DFT results

Crystal; System; Functional; Remark; Result
Si_3≡Si• defect near the interface of SiO2 on Si-strained Si0.75Ge0.25(001); 0.8 Å into the Si0.75Ge0.25 from interface 2, total charge 0, reaction: Si• + HF → Si-F + H; LC-ωPBE; "one path at one site in one model; the released atom ends up bonded, not free; the products have a lower arrangement; not checked against measurements"; "reverse barrier 1.56 eV; ΔE = E_final − E_initial -0.27 eV"
strained Si0.5Ge0.5(001)-(2×1):H, lattice-matched in plane to Si (−2.0%), with the reaction site excluded from the H coverage; "reaction Ge2H6(g) → GeH3* + GeH3* (dissociative adsorption; GeH3 goes to the Si atom and GeH3 to the Ge atom) at the two atoms of one dimer (bare Si and bare Ge), 2.36 nm² cell"; r2SCAN+rVV10; "this method missed its lab check on barriers; a lower path may exist; one random arrangement of the alloy; other bonds change too; the product isn't quite the equation's"; reverse barrier 1.18 eV
O vacancy near the amorphous ZrO2/amorphous SiO2 interface; 1.2 Å into the amorphous ZrO2 from interface 1, total charge +1, reaction: H in the O vacancy → the vacancy + H on a nearby anion; r²SCAN; "one path at one site in one model; an end point may not be fully relaxed; may include a change elsewhere in the stack; more than one step, with one saddle converged; the products have a lower arrangement; not checked against measurements"; reverse barrier 0.12 eV
Si(111), with one F on each top Si atom; etch step (*Si)3SiF + H(g) → (*Si)2SiHF + *Si• (H• breaking the Si-Si back bond), 1.15 nm² cell; HSE06-D3(BJ)//r2SCAN+rVV10; "this method missed its lab check on barriers; its electronic state is in doubt; semilocal DFT tends to lower or remove radicals' barriers; the saddle may be that of another motion"; reverse barrier 0.85 eV
near-interface Si dangling bond (back bonds: 2 Si, 1 O) in a HfO2/SiO2/Si(001) stack; 0.6 Å into the Si from interface 1, the upper (001) face of Si against SiO2, total charge +1, reaction: Si-H + H in a bond of the channel → bare Si + H2; HSE06; "one path at one site in one model; this method missed its lab check"; reverse barrier 0.72 eV
Al2O3/Al0.25Ga0.75N(0001) interface with a nearby oxygen vacancy; 0.8 Å into the amorphous Al2O3 from interface 1, the Ga face, (0001), of Al0.25Ga0.75N against Al2O3, total charge 0, reaction: the O vacancy + H2 → 2 H on its cations; HSE06; "one path at one site in one model; an end point may not be fully relaxed; more than one step, with one saddle converged; the path dips below its end; the products have a lower arrangement; not checked against measurements"; reverse barrier 0.98 eV
AlN(10-10) surface with one OH on every surface Al atom and one H on every surface N atom; etch step *Al + *OH + HCl(g) → *Al-Cl + H2O(g) (HCl turning OH into H2O), 0.93 nm² cell; HSE06-D3(BJ)//r2SCAN+rVV10; "not checked against measurements; a higher saddle may lie on the way; the saddle covers only a later part of the step; the saddle covers only part of the step; the surface is metastable, as it has a lower form"; backward activation energy E_a,b (adsorbed products as reference) 0.61 eV
regular network Al-O bond near the interface of a-InGaZn4O7 with an a-Al2O3 overlayer; 0.9 Å into the amorphous Al2O3 from interface 1, total charge 0, reaction: Al-O + H2 → Al-H + H-O; RPBE; "one path at one site in one model; not checked against measurements"; reverse barrier 0.52 eV
Si2=N• dangling bond near the Si3N4/Si(001) interface; 4.3 Å into the amorphous Si3N4 from interface 2, total charge 0, reaction: N• + H2 → N-H + H; HISS; "one path at one site in one model; not checked against measurements"; reverse barrier 0.79 eV
SiO2 on (001) silicon; Si dangling bond (backed by three Si, a model of the Pb1 centre) near the interface, 0.6 Å into the Si from interface 2, total charge 0, reaction: Si• + H2 → Si-H + H; HSE06; "one path at one site in one model; the products have a lower arrangement; this method missed its lab check"; "reverse barrier 0.04 eV; ΔE = E_final − E_initial 1.00 eV"
4H-SiC(0001), with one OH on each top Si atom; etch step (*C)3Si(OH) + HBr(g) → (*C)3SiBr + H2O(g) (HBr replacing OH), 0.98 nm² cell; RPBE//r2SCAN+rVV10; "r2SCAN+rVV10 missed its lab check on barriers; a higher saddle may lie on the way; on the hexagonally stacked one of this polytype's two terraces; the saddle covers only a later part of the step; the saddle covers only part of the step; the saddle may be that of another motion"; backward activation energy E_a,b (adsorbed products as reference) 1.72 eV
Si dangling-bond defect backed by Ge, O and Si, one each, near the interface of HfO2/SiO2 on Si0.75Ge0.25(001) strained to Si; 0.6 Å into the Si0.75Ge0.25 from interface 1, the upper (001) face of Si0.75Ge0.25 against SiO2, total charge 0, reaction: Si• + HF → Si-F + H; HSE06; "one path at one site in one model; the released atom ends up bonded, not free; an end point may not be fully relaxed; not checked against measurements"; reverse barrier 1.80 eV
clean In2O3(111), bixbyite (D5_3) structure; ligand transfer O* + NbCl5 → O-NbCl4* + Cl*, which hands Cl to a top In atom (originally bonded to 5 O), 1.78 nm² cell; HSE06-D3(BJ)//r2SCAN+rVV10; "not checked against measurements; a higher saddle may lie on the way; other bonds change too"; reverse barrier 2.14 eV
an O vacancy near the interface of amorphous Al2O3 on bixbyite In2O3(001); 7.3 Å into the bixbyite In2O3 from interface 1, total charge 0, reaction: the O vacancy + H2 → 2 H on its cations; HSE06; "one path at one site in one model; an end point may not be fully relaxed; may include a change elsewhere in the stack; not checked against measurements"; reverse barrier 1.43 eV
bare beta-Si3N4(0001); reaction Hf(NMe2)4 → Hf(NMe2)3* + NMe2* (dissociative adsorption), 1.50 nm² cell; r2SCAN+rVV10; "this method missed its lab check on barriers; a higher saddle may lie on the way; other bonds change too; the saddle may be that of another motion"; reverse barrier 0.60 eV
H/Ge(001)-(2×1), H-covered everywhere but the reaction site; "reaction GeH3* + H* → GeH2* + H2(g) (elimination from an adsorbed fragment; the group's H leaves with the other site's H) at the two atoms of one dimer (Ge-GeH3 and Ge-H), 2.56 nm² cell"; HSE06-D3(BJ)//r2SCAN+rVV10 with a ωB97M-V cluster correction; "not checked against measurements; a lower path may exist; may be too high, as the path was followed without spin; the path's product lies well above the lowest"; energy barrier of the reverse surface reaction, from adsorbed products 0.51 eV